{"formula": "rhombohedral YbYAl6(BO3)8", "sg": "R32", "xc": "r²SCAN", "mean Bader basin volume (Yb) [Å³]": 12.3, "mean Bader basin volume (Y) [Å³]": 12.4, "mean Bader basin volume (Al) [Å³]": 3.2, "mean Bader basin volume (B) [Å³]": 1.4, "mean Bader basin volume (O) [Å³]": 12.6}
{"formula": "orthorhombic Co3Ir", "sg": "Pmm2", "xc": "r²SCAN", "mean Bader basin volume (Co) [Å³]": 10.4, "mean Bader basin volume (Ir) [Å³]": 16.1}
{"formula": "rhombohedral Na2LiSnBr6", "sg": "R3", "xc": "r²SCAN+rVV10", "mean Bader basin volume (Na) [Å³]": 9.3, "mean Bader basin volume (Li) [Å³]": 4.0, "mean Bader basin volume (Sn) [Å³]": 18.6, "mean Bader basin volume (Br) [Å³]": 40.8}
{"formula": "orthorhombic La2NpS5", "sg": "Pnma", "xc": "r²SCAN", "mean Bader basin volume (La) [Å³]": 20.5, "mean Bader basin volume (Np) [Å³]": 18.6, "mean Bader basin volume (S) [Å³]": 25.8}